Computed values

compound, system, functional, result
WF4I2 + HI → WF3I3 + HF (gas-phase protonolysis), -, ωB97X-D3(BJ), "d(W-F) for the reacting bond of reactant 1 1.84 Å; MBO of the reacting W–F bond in reactant 1 1.08; Hirshfeld charge of W in the first reactant 0.73 e; H–I bond length (reacting bond, second reactant) 1.61 Å; Mayer bond order of the second reactant's reacting hydrogen–iodine bond 0.99"
gas-phase reaction WF6 + Si(OH)(OSiH3)3 → W(OH)F5 + SiF(OSiH3)3, second reactant: a molecular model of a lone silanol; surface modeled: silica, ωB97X-D3(BJ), "d(W-F) for the reacting bond of reactant 1 1.84 Å; MBO of the reacting W–F bond in reactant 1 1.09; Hirshfeld charge of W in the first reactant 0.99 e; Si–O bond length (reacting bond, second reactant) 1.63 Å; Mayer bond order of the second reactant's reacting silicon–oxygen bond 1.34; Hirshfeld charge of the reacting Si atom in the second reactant 0.61 e"